At the DD-PBE0 on HSE06 geometries level, the point defect V(B) in c-boron nitride (charge -2, spin 1/2, about C3v symmetry, nucleus: B with 4 N at 1.48 to 1.61 Å, 4.02 Å from the atom with the most spin, mean of 3 alike) shows an isotropic hyperfine parameter a for ¹¹B of 0.26 MHz, a ¹¹B anisotropic hyperfine constant b (A∥ = a + 2b) of 0.72 MHz, a nuclear quadrupole coupling constant of ¹¹B of -1.28 MHz and a Voronoi spin population of the atom of 0.003 electrons.
According to DFT-r2SCAN, the Σ3 (110)/(114)[1-10] asymmetric tilt grain boundary in rock-salt TaC has a shortest C–C interatomic distance of 1.54 Å, a minimum C-Ta distance of 2.06 Å and a shortest Ta–Ta interatomic distance of 2.60 Å.
At the LAK on r2SCAN geometries level, a Ga atom (bonded to 4 O; to 5 O without the defect; 3.95 Å from the defect) at an O vacancy (charge 0; the missing O was bonded to 3 Ga; nearest metals Ga at 1.7 Å, Ga at 1.9 Å, Ga at 3.1 Å, Ga at 3.2 Å and Ga at 3.7 Å) in amorphous Ga2O3 (remark: such values missed their lab check; a learned potential made the glass; includes a lasting rearrangement of the glass) shows a ⁷¹Ga quadrupole coupling C_Q (eQV_zz/h) of -22.6 MHz.
At the HSE06 (partly with r2SCAN force constants) + T-matrix and Boltzmann transport level, S on O's site in ZnInGaO4 [R3m] (ordered model, (1 Ga + 3 Zn)-coordinated O site, neutral, 1e20 defects/cm³, averaged over directions) (remark: the same calculation in r2SCAN missed its lab check; the real, disordered material conducts heat much less well) shows a kL (T = 300 K, boundary scattering length 20 nm) of 5.28 W/(m·K), a kL (T = 300 K, boundary scattering length 100 nm) of 9.04 W/(m·K) and a kL (T = 300 K, boundary scattering length 1000 nm) of 15.3 W/(m·K).
According to r2SCAN+rVV10, monoclinic (P21/c) HfO2 with Al on 12.5% of the cation sites, Si on 6.25% of the cation sites and compensating vacancies on 3.12% of the O sites (stress-free, one quasi-random Hf26Al4Si2O62 cell) has an effective coordination number of Al of 4.8, an average bond length lav of Al of 1.871 Å, an effective coordination number of Hf of 6.3, an average bond length lav of Hf of 2.103 Å, an effective coordination number of Si of 4.4 and an average bond length lav of Si of 1.701 Å.
According to PBE0-D3(BJ)//ωB97X-D3(BJ), gas-phase negative ion formation via e⁻ + C2F5Br → CF2BrCF2 + F⁻ (parent molecule: bromopentafluoroethane) (remark: not checked against measurements) has a thermochemical threshold at 0 K of 1.86 eV.
According to optB88-vdW//rev-vdW-DF2, transfer of the cyclic CCHCHCHCHCH ligand from adsorbed Mo(cyclo[CCHCHCHCHCH])(C6H6) to the Mo(110) surface, giving Mo(C6H6)* and cyclo[CCHCHCHCHCH]* (remark: this method puts whole depositions too far uphill) has a ΔEr (each adsorbed species calculated separately) of 0.34 eV.
At the DFT-r2SCAN level, cubic elemental tantalum [Im-3m, #229] (under equibiaxial tensile strain in the (110) plane, relaxed along the normal) shows a biaxial modulus in the linear elastic regime of 282 GPa.
According to B3LYP-D4/C-PCM, the second transition state in the aqueous cleavage of the Si-O bond of Si(CH3)3-OSi(OH)3 (a cluster model of a silylated oxide or low-k film) by NH2O⁻ (3 further explicit waters, etchant at 1 mol/L, associative path; at this point: Si-O breaks) has a length of the Si–O bond to the leaving group of 2.276 Å and a magnitude of the imaginary vibrational frequency of 70 cm-1.
According to r2SCAN+rVV10, a cubic-derived (Fm-3m) ZrO2 (111) film with 5 layers of metal ions and vacuum on both sides (in-plane lattice relaxed, with areas as cut, bare, held to its symmetry) (remark: not checked against measurements; keeps its phase only while its symmetry is held) has an ECN of cation layer 1 from each surface, averaged over the two sides of 7.0, an ECN of cation layer 2 from each surface, averaged over the two sides of 8.0 and an ECN of cation layer 3 from each surface, averaged over the two sides of 7.9.
According to DFT-r2SCAN, the nitrogen vacancy with added sulfur near the interface between Si3N4 and (001) silicon (in the silicon, 0.1 Å away from interface 1) (remark: one site in one model; not checked against measurements) has a passivation reaction energy (negative if exothermic) exchanging atoms with orthorhombic S8 (Fermi level at mid-gap of Si) of -3.02 eV and a passivation reaction energy (negative if exothermic) from H2S, releasing H2 (Fermi level at mid-gap of Si) of -2.74 eV.
According to rev-vdW-DF2//r2SCAN+rVV10, the reaction [C2H3O2]* + MoOCl4 → Cl* + [C2H3O2]MoOCl3 at a full inhibitor layer of acetic acid (bound by AcOH + OH* → C2H3O2* + H2O; 3.4 per nm²), less one molecule per cell, on amorphous SiO2 with 4.1 OH per nm² (1.45 nm² cell) (remark: not checked against measurements; from a constrained structure, not a true saddle; one patch of a glass that a learned potential made; the slab has a lower form) has a TS energy relative to separated reactants of 1.06 eV and a ΔE‡ (from the adsorbed state) of 1.86 eV.
At the transition-state theory on optB88-vdW//r2SCAN+rVV10 level, the reaction MoCp2H2 → MoH2(C5H5)* + C5H5* (MoCp2H2 = bis(cyclopentadienyl)dihydridomolybdenum) at a full inhibitor layer of bis(dimethylamino)dimethylsilane (bound by SiMe2(NMe2)2 → SiC4H12N* + C2H6N*; 1.1 per nm²) on bare TiN(100) (1.78 nm² cell, gas at 10 Pa) (remark: not checked against measurements; its electronic state is in doubt; with estimated vibrations) shows a log10 of the site-normalized net reaction rate in s⁻¹ at 150 °C, with competing channels neglected of -18.8, a log10 of the site-normalized net reaction rate in s⁻¹ at 250 °C, with competing channels neglected of -15.4 and a log10 of the site-normalized net reaction rate in s⁻¹ at 350 °C, with competing channels neglected of -13.2.
According to r2SCAN+rVV10, Hf0.5Zr0.5O2 with the monoclinic P21/c structure and 12.5% cationic substitution by Ti (cell and ions relaxed to zero stress, single Hf14Zr14Ti4O64 SQS cell) (remark: not checked against measurements) has a pseudocubic short-axis length of 5.069 Å, a bpc (apc ≤ bpc ≤ cpc) of 5.170 Å and a longest pseudocubic lattice parameter of 5.252 Å.
At the DD-r2SCAN level, Ca on Hf's site in monoclinic HfO2 [P21/c] (net spin 0 μB at charge 0 and 1 μB at charge -1, in a metastable form at charge -1) (remark: one charge is never the lowest (negative U); one vibration describes it poorly; such barriers missed their lab check, and real ones can be far lower) shows a classical activation energy for electron capture at charge 0, from the CC diagram of 0.04 eV.
According to optB88-vdW on rev-vdW-DF2 geometries, an ordered monolayer of the thiol C12H26S (R-SH → RS* + H*, R = dodecyl, H* on a surface anion) on unfunctionalized GaN(10-10) (packing density 4.06 molecules/nm², 2 per supercell) (remark: not checked against measurements) has a reaction energy per molecule relative to the uncoated surface and gas-phase molecules (negative = favorable) of -4.14 eV.
According to HSE06 on r2SCAN geometries, an O atom (bonded to 3 In and 1 Zn; 2.43 Å from the defect) at an O vacancy holding one H (charge -1; as H on metal; the missing O was bonded to 3 In and 1 Zn; nearest metals In at 1.7 Å, In at 2.3 Å, In at 2.5 Å, In at 2.5 Å and Zn at 3.5 Å) in a-InZnO (In:Zn = 1:1) (remark: such values missed their lab check; a learned potential made the glass; it may ionize in a larger cell; metals trap two of the electrons, and in HSE06 such forms are almost never as stable as charge +1) has a C_Q (e²qQ/h) of ¹⁷O of -1.48 MHz.
According to HISS, the point defect As(Si) in β-trisilicon tetranitride [P6_3/m, #176] (net magnetization 1 μB (q = -4), 0 μB (q = -5)) (remark: it has rearranged away from the named sites; one charge is never the lowest (negative U); an unsure charge correction; such values missed their lab check) has an E_opt (vertical), electron photoionization to the conduction band from charge -5 of 1.50 eV and a vertical emission energy for radiative capture of a hole by the defect in charge state -5 of 5.13 eV.
According to r2SCAN on HSE06 geometries, the point defect In(Al) in sapphire (aluminum(III) oxide) (charge -1, spin 1/2, about C3 symmetry, nucleus: In with 6 O at 2.10 to 2.34 Å, part of the defect and with the most spin) (remark: this charge is never the stable one; the isotropic part lacks core polarization) has an A_iso(¹¹⁵In) of 11307 MHz and a ¹¹⁵In anisotropic HF coupling A_aniso (A∥ = A_iso + 2A_aniso) of 30.8 MHz.
At the HSE06 ΔSCF on r2SCAN+rVV10 geometries level, a surface O atom (bonded to H, and to Al of the adsorbate; 0.4 Å below the adsorbate-free surface's top heavy atom) beside reacted AlMe3 (split into C2H7AlO (with OH from the slab, on O) and CH3 (on Si)) on Si(100)-2×1 surface saturated with H–Si–Si–OH dimers, all oriented the same way within a row (surface coverage 0.85 nm⁻²) (remark: its lab check passed, but had no case like this; other products may be lower) shows a BE(O 1s) relative to E_vac of the surface prior to adsorption (single-line experimental calibration) of 535.34 eV.
At the DFT-r2SCAN level, Zr on Al's site at the antiphase boundary on (110) in RuAl [Pm-3m] (with a shift of 1/2[1-11], after sliding sideways from the ideal structure) shows a Bader charge of Zr at the site nearest the fault plane of 1.51 e, a dNN(Zr), site closest to fault plane of 2.623 Å, a QTAIM charge of Zr at a site remote from the fault of 1.59 e, a nearest-neighbor distance of Zr far from the fault of 2.659 Å and a relaxation volume Ω_rel in the bulk-like region distant from the fault of 8.6 Å3.
At the HSE06 (partly with r2SCAN force constants) + T-matrix and Boltzmann transport level, the point defect O(i) in ZB gallium monoarsenide (-2 charge state, 1 × 10²⁰ defects per cm³, at 300 K within the relaxation time approximation, excluding scattering by free carriers) (remark: the same calculation in r2SCAN missed its lab check on dopants that give free carriers; the defect's scattering is probably a little low) shows a phonon frequency at 50% cumulative lattice thermal conductivity of 1.3 THz and a phonon MFP at 50% thermal conductivity accumulation of 320 nm.
At the HISS level, a dangling bond on a Si atom with two Si-Ge bonds and one Si-O bond near the interface of a HfO2/SiO2 gate stack on Si0.75Ge0.25(001) pseudomorphically strained to Si (0.4 Å into the Si0.75Ge0.25 from interface 4, the lower (001) face of Si0.75Ge0.25 against SiO2, total charge 0, reaction: Si-H + NH3 → Si-NH2 + H2) (remark: one path at one site in one model; the products have a lower arrangement; not checked against measurements) shows an activation energy for the reverse reaction, Ea,r of 1.48 eV.
At the r2SCAN on r2SCAN+rVV10 geometries level, an N atom (bonded to H and 2 C, and to Ru of the surface) of intact adsorbed HNMe2 on bare Ru(0001) slab (surface coverage 0.99 nm⁻²) shows a Bader atomic charge q(N) in the electronic ground state of -1.12 e, a QTAIM charge of N in the presence of the core hole, including the hole's charge of -1.21 e and a Bader electrons gained by the adsorbate upon core-hole creation (overestimates the charge transfer) of 0.46.